DFT results

We ran r²SCAN ΔSCF on a germanium–calcium defect pair (Ge_Y–Ca_Y) in cubic yttrium(III) oxide (charge 0, on the Y site with 6 O at 2.25 to 2.33 Å, atom: O with 1 Ge at 1.80 Å, 2 Y at 2.48 Å and 1 Ca at 2.62 Å, 1.8 Å from the defect) (remark: such values missed their lab check) and found that its core-level O 1s binding-energy shift (relative to the perfect crystal) is 0.85 eV, its initial-state part of the O 1s shift (relative to the perfect crystal) is 0.82 eV and its final-state (screening) part of the O 1s shift (relative to the perfect crystal) is 0.03 eV. When Zr at the coincidence interface of Rh(111) with β-Si3N4(0001) (one solute atom per 1.56 nm², matched at 25:3 surface cells, rotated by 30°, Si3N4 strained by 2% and 2%) is calculated with GGA-PBEsol (remark: the same calculation in r2SCAN missed its lab check; an idealized interface, with no sites tried inside the Si3N4; the fracture surfaces are metastable; includes a transfer of charge that parted faces wouldn't have), the Rice-Wang change in the work of separation per solute atom (negative if embrittling) (solute on the Si3N4 fracture surface) is 1.03 eV. We ran r²SCAN+rVV10 on Cl-substituted α-quartz SiO2(0001) (1.4 O nm⁻² removed from the clean siloxane surface, 2 Cl added per O removed) (periodic surface cell, 1.44 nm² in area) (remark: a rebuilt layer, which a real surface needn't reach; from a provisional projection) and found that its mean ICOHP of the intact back bonds to O before the modification (surface Si bonded to 1 Cl of the added atoms) is -9.13 eV and its mean ICOHP of the intact back bonds to O after the modification (surface Si bonded to 1 Cl of the added atoms) is -8.84 eV. We ran PBEsol on rescaled r²SCAN geometries on a suspended (110)-oriented film, 3.11 nm in thickness, of copper dialuminide [I4/mcm, No. 140] (atomic layers: 29, termination: Al on both faces, as-cut spacing to next Al layer: 1.35 Å, adsorbate: ordered O on top face, coverage: 4.9 atoms/nm²) (remark: not checked against measurements) and found that its adsorption energy per O atom (against ½ O2, negative if bound, without zero-point energy) is -4.13 eV. We ran r²SCAN with HSE06 band edges on a substitutional gallium impurity at the titanium site in rutile (titania) (growth conditions chosen to minimise the dopant's formation energy, chemical potentials of -3.57 eV (Ga) and -7.76 eV (Ti) referenced to the elements) (remark: not checked against measurements) and found that its formation energy with Fermi level at valence band top (charge +1) is 1.60 eV. We ran harmonic transition-state theory on RPBE//rev-vdW-DF2 on SiHCl3* → SiCl3* + H* on the Si-terminated CoSi2(111) surface with 6.3 CH2CHCH2/nm² preadsorbed (slab area 1.12 × 10⁻¹⁴ cm² per cell) (remark: the surface itself rearranges; the barrier may be too high, as the path starts above the reactants' lowest state; the layer rearranges into a higher form than its reference, and a lower one may exist; the search may have missed a lower arrangement of the layer; the barrier may be too low, as DFT didn't follow the whole path; may be too fast, as any rise to the separated fragments isn't counted; the reactant is unbound in this method, so this means little) and found that its log10 of the forward rate constant in s⁻¹ (200 °C) is -17.5, its log10 of the forward rate constant in s⁻¹ (300 °C) is -12.3 and its log10 of the forward rate constant in s⁻¹ (400 °C) is -8.6. We ran HSE06 (partly with r²SCAN force constants) + T-matrix and Boltzmann transport on interstitial Cu in alpha-Al2O3 [R-3c] (charge +2, 1 unpaired electron, no free-carrier scattering, averaged over directions) (remark: the same calculation in r2SCAN missed its lab check on dopants that give free carriers; the defect's scattering is probably a little low; leaves out scattering by the defect's spin or reorientation) and found that its lattice thermal conductivity at 300 K (1e17 defects/cm³) is 37.3 W/(m K), its lattice thermal conductivity at 300 K (1e18 defects/cm³) is 37.1 W/(m K), its lattice thermal conductivity at 300 K (1e19 defects/cm³) is 35.5 W/(m K), its lattice thermal conductivity at 300 K (1e20 defects/cm³) is 26.4 W/(m K) and its lattice thermal conductivity at 300 K (1e21 defects/cm³) is 12.5 W/(m K). When the first-order saddle point on the gas-phase ligand-exchange pathway from GeH3Cl + SiH4 to GeH4 + SiH3Cl (singlet pathway) is calculated with ωB97X-D3(BJ), the magnitude of the imaginary frequency is 327 cm-1, the Ge-Si distance (additional bond between the two reactants) is 2.96 Å, the Ge-Si Mayer bond order (additional bond between the two reactants) is 0.20 and the total Hirshfeld charge on the first reactant's atoms is -0.04 e. We ran GGA-PBEsol on the band of the bend of CH bonded to two C (mixed with the skeletal bend at C bonded to two C and Si; the 8th highest in wavenumber of 9 such; one mode per cell) at the reacting site after the step N-H* + SiPh(OMe)3 → N-SiPh(OMe)2* + MeOH on β-Si3N4(0001) functionalized with NH2 at 6.0/nm² and NH at 6.0/nm² (computational cell 1.5 nm² in area) (remark: not checked against measurements; the product may have lower forms; rough, from few k-points) and found that its infrared intensity (per cell, summed over both in-plane directions) is 28 km/mol. We ran optB86b-vdW on a bilayer of GaSe-type GaInS2 (S-Ga-In-S from the bottom) on SnS2 sliding from AbC AbbA to AbC BccB stacking (stacking sequence read from the bottom up, capital letters denote anions, lattice-matched by strain) (remark: not checked against measurements) and found that its lattice constant is 3.696 Å, its change in the electrostatic potential step (vacuum above minus below) is 8.1 mV, its switchable 2D polarization (half the magnitude of the change in the vertical dipole per area) is 0.036 pC/m and its peak interlayer shear stress (out of AbC AbbA stacking) is 378 MPa. When Co_3 on clean monoclinic ZrO2(-111) (most stable configuration found, no reaction with the surface) is calculated with GGA-PBEsol (remark: the same calculation in r2SCAN+rVV10 missed its lab check), the energy per atom relative to the bulk metal is 2.23 eV and the binding energy per atom against free atoms (positive if bound) is 3.59 eV. We ran HSE06 on r²SCAN geometries on an In atom (bonded to 5 O at 2.02 to 2.18 Å) in amorphous mixed oxide of indium, gallium and zinc in the atomic proportions 10:1:1 (non-defective cell, melt-quench realization 5) (remark: such values missed their lab check, which had only other elements; a learned potential made the glass) and found that its quadrupole coupling C_Q of ¹¹⁵In is -168 MHz. When diffusion of interstitial chlorine in RuTi [Pm-3m, No. 221] is calculated with PBEsol on rescaled r²SCAN geometries (remark: not checked against measurements), the migration barrier for diffusion in three dimensions (without zero-point energy) is 1.21 eV and the migration barrier for diffusion in three dimensions (with zero-point energy from r2SCAN) is 1.19 eV. We ran TASK on substitutional carbon (C_O) with additional hydrogen near the a-Al2O3/a-InGa3Zn2O8 heterointerface (5.9 Å deep in a-InGa3Zn2O8, measured from interface 1) (remark: one site in one model; a metastable level in HSE06; the glass itself may hold the carrier; the same calculation in HSE06 missed its lab check) and found that its transition level above valence band of amorphous InGa3Zn2O8 (+2/+1) is 1.76 eV. We ran optB88-vdW on rev-vdW-DF2 geometries on an ordered monolayer of the phosphonic acid C8H19O3P (R-PO(OH)2 → RPO3* + H2, R = octyl) on clean Ag(111) (remark: this kind of calculation missed its lab check) and found that its packing density with the lowest energy per molecule (out of 3.47, 3.97 and 4.63) is 3.47 molecules/nm². When Cl_O in amorphous In-Ga-Zn-O (In:Ga:Zn = 1:3:6) (in place of an O atom that had two Ga neighbors at 1.82 and 1.83 Å and one Zn neighbor at 1.98 Å) is calculated with HSE06 (relaxed in HSE06) (remark: a learned potential made the glass; not checked against measurements; one site in one model; includes a lasting rearrangement of the glass), the reaction energy of filling the O vacancy (negative if favourable) (from ½Cl2, charge 0 when empty and +1 when filled, Fermi level at the conduction band minimum) is -0.78 eV and the reaction energy of filling the O vacancy (negative if favourable) (from ½Cl2, charge +2 when empty and +1 when filled, Fermi level at the conduction band minimum) is -2.21 eV. We ran RPBE on r²SCAN geometries on a primary knock-on oxygen atom in disilicon dinitride oxide (sinoite phase, lattice parameters c < b < a, knock-on atom bound to 2 Si, supercell of 200 atoms at 0 K, launched with 15.7 eV in the [-0.15 1 0.99] direction, 64° from head-on toward a bonded neighbour, O atom 3.3 Å ahead and 0.7 Å off the launch line, single run) (remark: not checked against measurements) and found that its potential energy over the perfect crystal's (at the trajectory's highest frame) is 12.06 eV. We ran r²SCAN on a Ga atom (bonded to 5 O; to 4 O without the defect; 1.83 Å from the defect) at an O vacancy with one H 3.9 Å away (charge +1; as H on metal; the missing O was bonded to 3 Ga; the metals nearest to the vacant site are Ga at 1.8 Å, Ga at 2.1 Å, Ga at 2.4 Å, Ga at 2.9 Å and Ga at 3.2 Å) in amorphous oxide of Ga and Zn in the atomic ratio 5:1 (remark: such values missed their lab check; a learned potential made the glass) and found that its quadrupole coupling C_Q of ⁷¹Ga is -11.4 MHz and its field-gradient asymmetry η is 0.60. When an O atom (bonded to 2 In and 2 Zn; 3.78 Å from the defect) at two interstitial H from a split H2 (charge 0; as one H on metal and a hydroxyl; the metals nearest to either H are Zn at 1.6 Å, Zn at 2.4 Å, Zn at 2.5 Å, In at 2.6 Å and In at 2.7 Å) in amorphous oxide of In and Zn in the atomic ratio 1:5 is calculated with LAK on r²SCAN geometries (remark: such values missed their lab check; a learned potential made the glass; includes a lasting rearrangement of the glass), the quadrupole coupling C_Q of ¹⁷O is 1.58 MHz. We ran LDA on a bilayer of GaSe-type GaInS2 (S-In-Ga-S from the bottom) on PtSe2 in AbC AbbA stacking (stacking sequence read from the bottom up, capital letters denote anions, lattice-matched by strain) (remark: not checked against measurements) and found that its interlayer spacing between the facing atomic planes is 2.708 Å, its electrostatic potential step (vacuum above minus below) is 481.0 mV, its interlayer shear mode of rigid layers is 19.9 cm-1 and its interlayer breathing mode of rigid layers is 25.0 cm-1. We ran r²SCAN on a substitutional tin impurity at the zinc site in cubic zinc(II) selenide (net magnetization 0 μB (q = +2), 1 μB (q = +1)) (remark: such energies were too low in their lab check) and found that its vertical emission energy if radiative (electron capture at charge +2) is 0.60 eV, its vertical photoionization energy (electron release from charge +1) is 1.56 eV, its vertical emission energy if radiative (hole capture at charge +1) is 0.32 eV and its vertical photoionization energy (hole release from charge +2) is 1.27 eV. We ran LDA on perovskite BaTiO3 with 1 Mg for Ti and 2 La for Ba in 8 formula units (lowest arrangement found, stress-free, space group Amm2, pseudocubic axes a ≤ b ≤ c) (remark: not checked against measurements) and found that its lattice constant a is 3.915 Å, its lattice constant b is 3.938 Å, its lattice constant c is 3.938 Å, its volume per formula unit is 60.73 Å³, its mean bond angle at the anions that join octahedra is 174.2 degrees and its largest deviation of a cell angle from 90° is 0.2 degrees. When the reaction Al-O + HCl → Al-Cl + H-O of one molecule with one Al-O bond in LaAlO3 in the amorphous state (site-averaged over 3 representative bonds) is calculated with rev-vdW-DF2 on r²SCAN+rVV10 geometries (remark: the same calculation in r2SCAN+rVV10 missed its lab check on reaction energies; a learned potential made the glass; the search is unsure in glasses with a metal; many such bonds gave no path; at some sites the attacked bond doesn't fully break; at some sites it includes a lasting rearrangement of the glass), the reaction energy (from the free gas and the empty glass, negative if favourable) is 0.80 eV. When gaseous RuHCl2I(CO)2 is calculated with PBE0-D3(BJ)//ωB97X-D3(BJ), the energy of the triplet relative to the singlet is 28.5 kJ/mol. We ran ωB97X-D3(BJ) on the first-order saddle point on the gas-phase ligand-exchange pathway from PtF6 + SiH2Cl2 to PtClF5 + SiH2ClF (triplet channel, reaction step 2 of 2) and found that its Pt-F distance (bond that the reaction breaks) is 2.55 Å, its Pt-F Mayer bond order (bond that the reaction breaks) is 0.10, its Si-Cl distance (bond that the reaction breaks) is 4.46 Å, its Si-Cl Mayer bond order (bond that the reaction breaks) is 0.00, its Pt-Cl distance (bond that the reaction forms) is 2.99 Å and its Pt-Cl Mayer bond order (bond that the reaction forms) is 0.20. We ran r²SCAN on As substitution for Si at the Si-terminated CoSi2(111) ∥ bcc Ta(110) CSL interface (solute substituted into the most open Si site, one per 1.22 nm², 5:8 surface cells matched, rotation angle 24.7°, Ta strains 0.5% and -1.5%) (remark: not checked against measurements; an idealized interface, with no sites tried inside the Ta) and found that its segregation energy from a substitutional site in bulk CoSi2 (negative if bound) is -0.28 eV. We ran rev-vdW-DF2 on solid Cu(C5H2F7N2)2 (C5H2F7N2 has SMILES N=C(C(F)=C([NH-])C(F)(F)F)C(F)(F)F) (molecular solid, P21/c, 4 f.u. per primitive cell) (remark: this method missed its lab check on differences between like compounds) and found that its change in zero-point energy on sublimation is -2.6 kJ/mol. When the reaction Cu(P(CH3)3)Cp(g) + 1/2 CH3CH(CH3)OH(g) → Cu(s) + CpH(g) + P(CH3)3(g) + 1/2 CH3C(CH3)O(g) is calculated with rev-vdW-DF2 (remark: this method missed its lab check, putting depositions too far uphill), the electronic reaction energy is 0.01 eV, the reaction free energy with each gas at 1 bar (200 °C) is -0.76 eV, the reaction free energy with each gas at 1 bar (300 °C) is -0.90 eV and the reaction free energy with each gas at 1 bar (400 °C) is -1.04 eV. When an ordered monolayer of the carboxylic acid C12H25NO2 (R-COOH → RCOO* + ½ H2, R = 11-aminoundecyl) on clean Co(0001) (1-molecule cell, 3.81 molecules/nm²) is calculated with BEEF-vdW on rev-vdW-DF2 geometries (remark: not checked against measurements), the reaction energy per molecule (from the uncoated surface and the gas, negative if favourable) is -1.60 eV and the work function of the uncoated surface is 5.14 eV. When N migration by the interstitial mechanism in MoP [P-6m2] (at the highest saddle for diffusion in three dimensions, N next to 1 P and 1 Mo, host P displaced off the lattice sites) is calculated with r²SCAN, the shortest N-P distance is 1.58 Å, the shortest N-Mo distance is 1.91 Å, the distance of N from the nearest ideal P site (a vacated one) is 0.79 Å and the length of N's hop is 1.27 Å. When the cyclic adsorbate cyclo[CCCH2CHCCHCHCH] on a Rh(100) slab is calculated with rev-vdW-DF2, the shortest bond from adsorbate C to surface Rh is 2.00 Å and the longest C-C bond length within the adsorbate is 1.53 Å. We ran transition-state theory with Eckart tunneling on PW6B95-D3(BJ)//ωB97X-D3(BJ) on the gas-phase reaction NbF5 + HBr → NbBrF4 + HF (remark: the same calculation in ωB97M-V missed its lab check on rates) and found that its log10 of the rate constant in cm³ molecule⁻¹ s⁻¹ (100 °C, high-pressure limit) is -17.8, its log10 of the rate constant in cm³ molecule⁻¹ s⁻¹ (200 °C, high-pressure limit) is -16.8, its log10 of the rate constant in cm³ molecule⁻¹ s⁻¹ (300 °C, high-pressure limit) is -16.1 and its log10 of the rate constant in cm³ molecule⁻¹ s⁻¹ (400 °C, high-pressure limit) is -15.6.